Computed values

Within transition-state theory on rev-vdW-DF2//r2SCAN+rVV10, the reaction O-H* + Hf(NMe2)4 → O-Hf(NMe2)3* + HNMe2 (Hf(NMe2)4 = tetrakis(dimethylamido)hafnium) at a full inhibitor layer of dichlorodimethylsilane (bound by SiMe2Cl2 + H* → SiC2H6Cl* + HCl; 3.3 per nm²) on amorphous HfO2 with 6.7 OH per 100 Å² of surface (1.19 nm² cell, gas at 10 Pa) (remark: not checked against measurements; one patch of a glass that a learned potential made; with estimated vibrations) is found to have a log10 of the rate constant of the reaction from the adsorbed state in s⁻¹ (250 °C) of -11.5.